## CuPdPtS4 in Imma
r2SCAN meta-GGA results
field gradient Vzz (Cu): -0.57 ×10²¹ V/m²
field gradient's asymmetry (Cu): 0.17
quadrupole coupling size (Cu): 3.02 MHz
highest NQR line (Cu): 1.52 MHz